DFT results

Task: estimate the GGA-PBE result for the (001) surface of γ-TiCu (P4/nmm) (17.8 Å film).
Answer: surface energy γ 2.51 J/m²

Task: estimate the PBE+U result for the (001) surface of MnWO4 (P2/c) (7.5 Å film) (remark: doubtful: it includes the strain energy of another functional's geometry).
Answer: surface energy γ 0.95 J/m²